Calculated properties

CaYPtAu (Amm2, #38); r2SCAN; unscreened plasma energy of free electrons: 4.27 eV; least unscreened plasma energy over polarisations: 3.77 eV; lowest plasmon: 9.30 eV; plasmonic quality −ε1/ε2 at 633 nm: 0.11; sunlight absorbed by an opaque piece: 43 %; daylight through a 10 nm film: 37 %
PdCuAgAu (P4mm, #99); r2SCAN; unscreened plasma energy of free electrons: 6.78 eV; least unscreened plasma energy over polarisations: 6.68 eV; plasmonic quality −ε1/ε2 at 633 nm: 0.79; sunlight absorbed by an opaque piece: 30 %; daylight through a 10 nm film: 32 %; width of hyperbolic range: 0.00 eV